First-principles data

C₆Cl₈O₄ [#2] was studied in rVV10, where its V/N equals 18.2 Å³/atom.